First-principles data

We ran r2SCAN+rVV10 on a surface Pd atom (bonded to 9 Pd, and to Br of the adsorbate; level with the adsorbate-free surface's top heavy atom; one of 3 alike) beside reacted HBr (split into Br (on Pd) and H (on Pd)) on Pd(111) (clean surface) (coverage 0.95 × 10¹⁴ cm⁻²) (remark: other products may be lower) and found that its shortest Pd–Pd bond length is 2.70 Å, its longest Pd-Pd bond distance is 2.89 Å and its palladium–bromine bond distance to the adsorbate is 2.54 Å.